Simulation summary

When the recoil ejection of F from the surface of fluorinated Al<sub>2</sub>O<sub>3</sub>(0001) (α phase) with bridging F at 15.3 per nm² (θ = 25° from the outward normal, φ random over open azimuths, highest atom F with 2 F-Al surface bonds, 1.37 nm² cell, T = 0 K) is calculated with HSE06 on r2SCAN geometries (remark: not checked against measurements), the frozen-atom removal energy (to take neutral F far away with every atom frozen) is 7.55 eV. When the recoil ejection of SiO from the surface of Si0.5Ge0.5(100)-(2×1), with one H on each dimer atom, then modified (added O: 6.5 per nm²) (kick along the outward normal to the group SiO as a whole with ligands that it shared with its neighbours, which has 1 Si-Ge, 2 Si-O and 1 O-Si bonds to the surface and whose Si lies 2.45 Å below the highest atom, 1.22 nm² cell at 0 K) is calculated with PBEsol on r2SCAN geometries (remark: not checked against measurements), the frozen-atom removal energy (to take neutral SiO far away with every atom frozen) is 11.76 eV. We ran r2SCAN+rVV10 on r2SCAN geometries on the recoil ejection of ZnCl from the surface of a-InGaZnO<sub>4</sub> with OH (reconstructed), OH → Cl at 6.9 nm⁻² (outward-normal kick to the whole ZnCl group incl. shared ligands, 3 Zn-O, 1 Zn-Cl and 2 Cl-Zn bonds to the surface, Zn 1.70 Å below the highest atom, 1.16 nm² cell, 0 K) (remark: not checked against measurements; a learned potential made the glass) and found that its frozen-atom removal energy (to take neutral ZnCl far away with every atom frozen) is 9.11 eV. When the recoil ejection of MoN from the surface of pristine Mo(100) after an uptake of 1.3 N atoms nm⁻² (kick along the outward normal to the group MoN as a whole with ligands that it shared with its neighbours, which has 9 Mo-Mo and 4 N-Mo bonds to the surface and whose Mo lies 0.60 Å below the highest atom, 0.79 nm² cell at 0 K) is calculated with RPBE on r2SCAN geometries (remark: the same calculation in r2SCAN missed its lab check on differences between elements' cohesive energies), the frozen-atom removal energy (to take neutral MoN far away with every atom frozen) is 10.11 eV. When the recoil ejection of O from the surface of aminated monoclinic HfO<sub>2</sub>(001) with 3.8 bridging NH<sub>2</sub> and 3.8 bridging OH per nm² (O atom 1.25 Å below the topmost atom, with 2 O-Hf bonds to the surface, recoil along the outward surface normal, 1.06 nm² cell, 0 K) is calculated with r2SCAN+rVV10 on r2SCAN geometries (remark: not checked against measurements), the frozen-atom removal energy (to take neutral O far away with every atom frozen) is 9.72 eV. When the recoil ejection of H from the surface of (100)-oriented Si (2×1 reconstruction, starting termination of one H per dimer atom, subsequent HF uptake of 1.7 nm⁻²) (1.18 nm² slab at 0 K, outermost H launched along the outward normal, 1 bond to substrate Si) is calculated with RPBE on r2SCAN geometries (remark: the same calculation in r2SCAN missed its lab check on differences between elements' cohesive energies), the frozen-atom removal energy (to take neutral H far away with every atom frozen) is 3.34 eV. We ran r2SCAN+rVV10 on r2SCAN geometries on the recoil ejection of O from the surface of pristine Cu(111) after an uptake of 9.1 O atoms nm⁻² (T = 0 K, cell area A = 0.66 nm², outward recoil ⊥ surface, outermost O bound to 3 substrate Cu atoms) (remark: the same calculation in r2SCAN missed its lab check on differences between elements' cohesive energies) and found that its frozen-atom removal energy (to take neutral O far away with every atom frozen) is 6.45 eV. When the recoil ejection of Br from the surface of HBr-modified Ge(100) (4.7 HBr nm⁻² added to the bare p(2×2) buckled-dimer surface) (1.28 nm² slab at 0 K, outermost Br launched along the outward normal, 1 bond to substrate Ge) is calculated with r2SCAN+rVV10 on r2SCAN geometries (remark: the same calculation in r2SCAN missed its lab check on differences between elements' cohesive energies), the frozen-atom removal energy (to take neutral Br far away with every atom frozen) is 3.44 eV. When the recoil ejection of AlCl from the surface of pristine Al(110) after an uptake of 1.1 Cl atoms nm⁻² (kick along the outward normal to the group fragment of 1 Al and 1 Cl as a whole, which has 7 Al-Al bonds to the surface and whose Al lies 2.15 Å below the highest atom, 0.90 nm² cell at 0 K) is calculated with PBEsol on r2SCAN geometries (remark: the same calculation in r2SCAN missed its lab check on differences between elements' cohesive energies), the frozen-atom removal energy (to take neutral fragment of 1 Al and 1 Cl far away with every atom frozen) is 2.49 eV.